| Formula | System | Functional | Remark | Result |
|---|---|---|---|---|
| Cl-covered Si(001)-2×1, strained by −3.0% in its plane | reaction GeH4(g) + Cl* → H* + GeH3Cl(g) (exchange with a surface group; the two bonds swap partners) at a surface Si atom, 2.22 nm² cell | ωB97M-V//r2SCAN+rVV10 | not checked against measurements | adsorption energy before reaction (negative if bound) -0.16 eV; reaction energy from separated reactants to separated products 0.21 eV; E(adsorbed products) − E(separated reactants), before desorption 0.29 eV |
| (101)-oriented α-cristobalite SiO2 with 4.9 single surface silanol groups per square nanometer | etch step (*O)3Si(OCH3) + HCl(g) → (*O)2SiCl(OCH3) + *OH (HCl breaking the Si-O back bond), 1.63 nm² surface cell | rev-vdW-DF2//r2SCAN+rVV10 | not checked against measurements | reactant adsorption energy (negative if bound) -0.45 eV; product energy relative to the separated reactants 0.87 eV; net energy change from non-interacting reactants to product at the preferred site among those tested 0.09 eV |